DFT results

WC run on MgPd₂Sb [Fm-3m] finished: volume = 17.2 Å³/atom